r²SCAN-D4/SMD//B3LYP-D4 run on aqueous oxidation of the Si-Sb bond of SiH2(OH)-SbH2 (a cluster model of antimony-doped silicon) by H2O2 with F⁻, 3 further explicit waters, etchant at 1 mol/L, its parts already together, multistep oxidation (remark: this method missed its lab check) finished: Gibbs free energy of the first transition state (Si-O bond formation and H transfer) relative to the separated reactants at 25 °C = 46.7 kJ mol⁻¹, Gibbs free energy at 25 °C of adduct intermediate Int1 referenced to the infinitely separated reactants = 36.4 kJ mol⁻¹, Gibbs free energy of the second intermediate (bond cleaved, new group on the central atom) relative to the separated reactants at 25 °C = 24.2 kJ mol⁻¹, Gibbs energy of the third transition state relative to the separated reactants (Sb-O forms, O-O breaks and 3 H transfers, 25 °C) = 34.7 kJ/mol, relative free energy of the product complex (PC) at 25 °C, with the sum of the isolated reactants set to zero = -403.0 kJ mol⁻¹
HSE06 run on baddeleyite-type hafnium(IV) oxide, complex of a Lu substitutional on Hf and a Ti substitutional on Hf, charge 0, spin 1/2, about C1 symmetry, nucleus: Hf with 7 O at 2.04 to 2.27 Å, 2.27 Å from the atom with the most spin finished: Voronoi spin population of the atom = -0.010 electrons, p-orbital spin population in the atom's PAW sphere = -0.001 electrons, atomic d spin population ρd (PAW sphere) = -0.010 electrons
r2SCAN run on amorphous In-Ga oxide (In:Ga = 1:5), Ga atom (bonded to 4 O; 2.50 Å from the defect) at an O vacancy with one H 2.2 Å away (charge -1; as H on metal; the missing O was bonded to 3 Ga; the metals nearest to the vacant site are Ga at 1.5 Å, Ga at 1.6 Å, Ga at 2.2 Å, In at 3.2 Å and Ga at 3.4 Å) (remark: such values missed their lab check; a learned potential made the glass; metals trap two of the electrons, and in HSE06 such forms are almost never as stable as charge +1) finished: nuclear quadrupole coupling constant C_Q of ⁷¹Ga = 8.9 MHz, η (EFG) = 0.28
rev-vdW-DF2 on r²SCAN+rVV10 geometries run on organosilicate glass (SiCOH) with 25% of its bridges as Si-CH2-Si (Si32C16O48H32 model), reaction Si-O + CH3OH → Si-OCH3 + H-O of one molecule with one Si-O bond, at one 1.64 Å bond picked for a low product, with the attacked Si bonded to 3 O and 1 C, and the leaving O to 2 Si at an angle of 135° to the bond (remark: barely checked against measurements; the glass is a bond-switching model; probably about 0.2 eV too low, to judge by coupled cluster on molecules) finished: transition-state energy relative to the gas-phase molecule and pristine glass = 1.07 eV, reaction barrier measured from the molecule's most stable state beside the bond = 1.46 eV
DD-PBE0 on HSE06 geometries run on beta-gallium sesquioxide (C2/m, #12), complex of a Fe substitutional on Ga and a Sn substitutional on Ga, charge +1, spin 5/2, on the Ga site with 6 O at a mean 2.00 Å and the Ga site with 6 O at a mean 2.00 Å, about C1 symmetry, nucleus: O with 3 Ga at 1.87 to 2.08 Å and 1 Fe at 2.12 Å, 2.12 Å from the atom with the most spin finished: isotropic ¹⁷O hyperfine constant A_iso = -9.44 MHz, anisotropic ¹⁷O hyperfine coupling constant b (A∥ = a + 2b) = -2.62 MHz, oxygen-17 quadrupole coupling constant (QCC) = -2.48 MHz, Voronoi spin population of the atom = 0.072 electrons
PBEsol ΔSCF on r²SCAN geometries run on cadmium(II) telluride, complex of a Cd vacancy defect and a H interstitial defect, charge -1, atom: Cd with 4 Te at 2.79 to 2.87 Å, 4.5 Å from the defect (remark: such values missed their lab check, which had only other elements) finished: EB(Cd 3d) − EB(Cd 3d, perfect crystal) = -0.36 eV
r²SCAN on r²SCAN+rVV10 geometries run on clean, dimerized Si0.5Ge0.5(100) with p(2x2) dimer buckling, intact adsorbed HNMe2, coverage 0.82 per nm² (remark: one random arrangement of the alloy) finished: adsorption-induced vacuum level shift ΔE_vac (relative to the surface without adsorbate) = -0.94 eV
r²SCAN+rVV10 run on one V atom on a free-standing GaS monolayer missing one S atom from its upper face, at the transition state for passing through finished: deformation energy, E_def, of the 2D sheet = 2.78 eV